Q: What does PBEsol+DMFT give for Mg replacing Ti in TiAu2 [#139] (x_Mg = 11.1%)?
A: The largest lasting moment of a d shell in the paramagnet is 0.410 μB and the largest instantaneous moment of a d shell is 1.684 μB.

Q: What does PBEsol+DMFT give for Si substituting for Sn in hexagonal Mn3Sn [P63/mmc] (1 in 6)?
A: The largest lasting moment of a d shell in the paramagnet is 3.426 μB and the largest instantaneous moment of a d shell is 3.599 μB.

Task: estimate the PBEsol+DMFT result for Cu substituting for Mg in LiNbO3-type MgTiO3 [R3c] (1 in 8).
Answer: largest lasting moment of a d shell in the paramagnet 0.931 μB and largest instantaneous moment of a d shell 0.978 μB

Q: What does PBEsol+DMFT give for CoZnSnO4 [#74]?
A: The largest lasting moment of a d shell in the paramagnet is 2.872 μB and the largest instantaneous moment of a d shell is 2.896 μB.

Q: What does PBEsol+DMFT give for a (001) thin film of Fe4Al3 (roughly 10 Å in thickness, a {100} face of the cubic parent, outermost aluminum substituted with indium)?
A: The largest lasting moment of a d shell in the paramagnet is 1.841 μB and the largest instantaneous moment of a d shell is 2.332 μB.

Q: What does PBEsol+DMFT give for a neutral vacant Y site in YVN2 [#194] (supercell size: 32 atoms)?
A: The largest lasting moment of a d shell in the paramagnet is 0.254 μB and the largest instantaneous moment of a d shell is 1.729 μB.

Task: estimate the PBEsol+DMFT result for CoPd2Al3(101) surface [#123] (thickness t = 11.1 Å).
Answer: largest lasting moment of a d shell in the paramagnet 0.254 μB, largest instantaneous moment of a d shell 1.355 μB and mass enhancement of the quasiparticles 1.265

Q: What does PBEsol+DMFT give for neutral Mn on the Mg site in Li2MgMnF6 [#146] (supercell size: 40 atoms)?
A: The largest lasting moment of a d shell in the paramagnet is 4.917 μB and the largest instantaneous moment of a d shell is 4.925 μB.

Q: What does PBEsol+DMFT give for the (100) surface of Cu2MnSiS4 [I-42m] (10.6 Å film)?
A: The largest lasting moment of a d shell in the paramagnet is 4.685 μB and the largest instantaneous moment of a d shell is 4.720 μB.

Q: What does PBEsol+DMFT give for NiO [#166]?
A: The largest lasting moment of a d shell in the paramagnet is 1.877 μB and the largest instantaneous moment of a d shell is 1.908 μB.

Task: estimate the PBEsol+DMFT result for FeCoAl [P3m1].
Answer: largest lasting moment of a d shell in the paramagnet 2.423 μB and largest instantaneous moment of a d shell 2.676 μB

Q: What does PBEsol+DMFT give for MgMn2F6(10-11) surface [#148] (thickness t = 9.2 Å)?
A: The largest lasting moment of a d shell in the paramagnet is 4.922 μB and the largest instantaneous moment of a d shell is 4.930 μB.

Task: estimate the PBEsol+DMFT result for CoSeS [#198].
Answer: largest lasting moment of a d shell in the paramagnet 0.584 μB and largest instantaneous moment of a d shell 1.470 μB

Task: estimate the PBEsol+DMFT result for In replacing Pt in L12 Fe3Pt (1-in-8 replacement).
Answer: largest lasting moment of a d shell in the paramagnet 1.922 μB and largest instantaneous moment of a d shell 2.452 μB

Q: What does PBEsol+DMFT give for TiV2Sn [#131]?
A: The largest lasting moment of a d shell in the paramagnet is 0.603 μB and the largest instantaneous moment of a d shell is 2.026 μB.

Task: estimate the PBEsol+DMFT result for Mg replacing vanadium in ZnV2O4 [#141] (1-in-8 replacement).
Answer: largest lasting moment of a d shell in the paramagnet 1.909 μB and largest instantaneous moment of a d shell 2.176 μB

Q: What does PBEsol+DMFT give for a two-dimensional crystal of Hf3VTe8 [#166] (2-layer stack)?
A: The largest lasting moment of a d shell in the paramagnet is 2.062 μB and the largest instantaneous moment of a d shell is 2.565 μB.

Q: What does PBEsol+DMFT give for a neutral vacant Mn site in MnCo2Sn [#123] (supercell size: 32 atoms)?
A: The largest lasting moment of a d shell in the paramagnet is 3.618 μB and the largest instantaneous moment of a d shell is 3.757 μB.

Task: estimate the PBEsol+DMFT result for WC-type RuB.
Answer: largest lasting moment of a d shell in the paramagnet 0.055 μB and largest instantaneous moment of a d shell 1.509 μB

Task: estimate the PBEsol+DMFT result for a (001) thin film of NiGaO3 (thickness ≈ 9 Å, indexed as {0001} in the underlying hexagonal cell, In substituted for the outermost Ga).
Answer: largest lasting moment of a d shell in the paramagnet 1.750 μB and largest instantaneous moment of a d shell 1.823 μB

Task: estimate the PBEsol+DMFT result for the (100) surface of YNiP2 [I-4m2] (3.8 Å film).
Answer: largest lasting moment of a d shell in the paramagnet 0.076 μB, largest instantaneous moment of a d shell 0.978 μB and mass enhancement of the quasiparticles 1.198

Q: What does PBEsol+DMFT give for ScRuCoP2 [#119]?
A: The largest lasting moment of a d shell in the paramagnet is 0.117 μB, the largest instantaneous moment of a d shell is 1.417 μB and the mass enhancement of the quasiparticles is 1.152.

Q: What does PBEsol+DMFT give for a neutral vacant F site in MnF2 [#60] (supercell size: 24 atoms)?
A: The largest lasting moment of a d shell in the paramagnet is 4.924 μB and the largest instantaneous moment of a d shell is 4.931 μB.

Task: estimate the PBEsol+DMFT result for Co2ZnAl3(101) surface [#123] (thickness t = 8.2 Å).
Answer: largest lasting moment of a d shell in the paramagnet 0.433 μB, largest instantaneous moment of a d shell 1.388 μB and mass enhancement of the quasiparticles 1.547